Simulation summary

Crystal & System & Theory & Remark & Result \\
\hline
clean gold (111) surface & ordered monolayer of the carboxylic acid C19H38O2 (R-COOH → RCOO* + ½ H2, R = octadecyl), 5.49 molecules per nm², 2 per cell & BEEF-vdW on rev-vdW-DF2 geometries & this kind of calculation missed its lab check; such changes were mostly too negative; without the herringbone reconstruction & change in work function on coating -0.74 eV \\
clean tungsten (110) surface & ordered monolayer of the carboxylic acid C3H6O2 (R-COOH → RCOO* + ½ H2, R = ethyl), 3.54 molecules per nm², 1 per cell & rev-vdW-DF2 & this kind of calculation missed its lab check; such changes were mostly too negative; a carboxylate has bent over, and binds through its carbon too & change in work function on coating -1.37 eV \\
bare Cu(111) & ordered monolayer of the carboxylic acid C13H10O2 (R-COOH → RCOO* + ½ H2, R = biphenyl-4-yl), 4.55 molecules per nm², 2 per cell & r2SCAN+rVV10 on rev-vdW-DF2 geometries & this kind of calculation missed its lab check; such changes were mostly too negative & change in work function on coating -1.47 eV \\
clean α-Al2O3(0001) surface & ordered monolayer of the phosphonic acid C18H39O3P (R-PO(OH)2 → RPO3H* + H*, R = octadecyl, H* on a surface anion), 3.41 molecules per nm², 2 per cell & optB88-vdW on rev-vdW-DF2 geometries & this kind of calculation missed its lab check; such changes were mostly too negative; protons moved, so the layer isn't quite the equation's product; includes a rearrangement of the surface & change in work function on coating (the step in the vacuum level, with no band bending) -0.06 eV \\